Simulation summary

According to transition-state theory on rev-vdW-DF2//r²SCAN+rVV10, the reaction N-H* + RuCpEt(CO)2 → N-Ru(C5H5)(CO)2* + C2H6 (RuCpEt(CO)2 = dicarbonyl(cyclopentadienyl)(ethyl)ruthenium) on amorphous Si3N4 with 4.3 NH2 and 4.3 NH per nm² (1.16 nm² cell, gas at 10 Pa) (remark: this method missed its lab check on sticking probabilities; its edge-sharing tetrahedra may be unusually reactive; one patch of a glass that a learned potential made; the slab has a lower form; with estimated vibrations) has a log10 of the rate constant of the reaction from the adsorbed state in s⁻¹ (250 °C) of -8.7. According to transition-state theory on rev-vdW-DF2//r²SCAN+rVV10, the reaction O-H* + Ru(tmm)(CO)3 → O-Ru(CO)3(tmm·H)* (Ru(tmm)(CO)3 = tricarbonyl(trimethylenemethane)ruthenium) at a full inhibitor layer of butylphosphonic acid (bound by BuPO3H2 + OH* → PC4H10O3* + H2O; 3.4 per nm²), less one molecule per cell, on amorphous SiO₂ surface bearing 4.1 OH groups per nm² (supercell area 1.45 nm², p_gas = 10 Pa) (remark: not checked against measurements; one patch of a glass that a learned potential made; the slab has a lower form; with estimated vibrations) has a log10 of the rate constant of the reaction from the adsorbed state in s⁻¹ (250 °C) of -4.4. At the transition-state theory on ωB97M-V//r²SCAN+rVV10 level, the reaction O-H* + MoO2Br2 → O-MoOBr2(OH)* on amorphous HfO₂ surface bearing 6.7 OH groups per nm² (supercell area 1.19 nm², p_gas = 10 Pa) (remark: r2SCAN+rVV10 missed its lab check on sticking probabilities; one patch of a glass that a learned potential made) shows a log10 of the rate constant of the reaction from the adsorbed state in s⁻¹ (250 °C) of 7.5.